Simulation summary

Calculations on MnCaAs2 in P4/nmm with r2SCAN yield a Ca 3d PDOS at E_F (states/eV/Ca atom) of 0.20, a Mn 3d PDOS at E_F (states/eV/Mn atom) of 0.024, an As 4s PDOS at E_F (states/eV/As atom) of 0.014 and an As 4p PDOS at E_F (states/eV/As atom) of 0.20.
With r2SCAN, we obtain for Pd3CoY4 in P4/mmm an average Y Bader charge of 1.59 e, an average Co Bader charge of -1.48 e and an average Pd Bader charge of -1.63 e.
With r2SCAN, we obtain for HgPdGd in P-62m a formation energy per atom of -0.73 eV per atom.
With r²SCAN+rVV10, we obtain for PuPa2Ca3As6 in C2/m a magnitude of the spin contribution to the protactinium magnetic moment in the presence of SOC of 0.27 μB, a magnitude of the spin contribution to the plutonium magnetic moment in the presence of SOC of 4.61 μB and a total spin magnetic moment with spin-orbit coupling of 5.59 μB per formula unit.
Calculations on RhOsEuB2 in F222 with r2SCAN yield a theoretical electronic band gap of 0.00 eV.
Calculations on LiFr2F3 in C2/m with r2SCAN yield an electron effective mass m_e* at 17° from c of 0.40 mₑ and an effective mass of electrons in the plane perpendicular to that direction of 0.38 mₑ.
With r²SCAN+U, we obtain for BaMoAs2O8 in P-3 an As–O nearest-neighbor distance of 1.66 Å, a Mo–O nearest-neighbor distance of 2.02 Å and a Ba–O nearest-neighbor distance of 2.96 Å.
With r²SCAN+rVV10 shifted to the HSE06 gap, we obtain for C2H2N6 in P2_1/c a long-wavelength refractive index of 1.88, an electronic dielectric constant of 3.53, a refractive index at 589 nm of 1.93, a zero-frequency electronic birefringence Δn(0) of 0.623, a birefringence (λ = 589 nm) of 0.692 and a reciprocal dispersive power of 22.